Simulation summary

## BaSrGa2Al2 in #99
DFT-PBEsol results
density of states within about 0.4 eV of the Fermi level: 0.351 states/eV per atom

## ScPdIn5 in #123, Ta-for-Sc substitution (Ta_{Sc}), 1 in 4
r2SCAN+SOC results
density of states within about 0.4 eV of the Fermi level: 0.415 states/eV per atom

## Nb2Pt9Al in #123
DFT (r2SCAN) results
density of states within about 0.4 eV of the Fermi level: 0.695 states/eV per atom

## Sn2Si5 in #1, B-for-Si substitution (B_{Si}) (site 10 of 10), 1 in 20
DFT (LDA) results
density of states within about 0.4 eV of the Fermi level: 0.110 states/eV per atom